We ran HSE06 ΔSCF on r2SCAN geometries on a nearest-neighbor Bi_{Ge}–Bi_{Ge} pair in α-Ge (at the measured lattice, charge 0, atom: Ge with 3 Ge at 2.42 to 2.48 Å and 1 Bi at 2.66 Å, 2.7 Å from the defect) (remark: such values missed their lab check; one k-point can split like atoms by about 0.3 eV) and found that its core-level Ge 2p binding-energy shift (relative to the perfect crystal) is -0.21 eV.